Calculations on CaRbCsCl4 (No. 107) (under biaxial strain of +2.4% in the (001) plane) with DFT-PBEsol (remark: without LO-TO splitting) yield a highest zone-center phonon frequency of 251 cm⁻¹.
With EAM (force field), we obtain for Mo2W5Ta (No. 139) (remark: without LO-TO splitting) a highest zone-center phonon frequency of 265 cm⁻¹.